formula, space group, theory, result
Ca₂Ag₃AlSn₄, No. 115, r2SCAN, closest Ag–Sn contact distance 2.66 Å; closest Al–Sn contact distance 2.79 Å; closest Ca–Ag contact distance 3.39 Å
CsIn(HPO₄)₂, No. 2, r2SCAN+SOC, SOC-induced valence-band spin splitting 0.00 meV; spin-splitting parameter α of the valence band 0.00 eV Å; spin-splitting energy ΔE (CB) 0.00 meV; conduction band spin splitting parameter αc 0.00 eV Å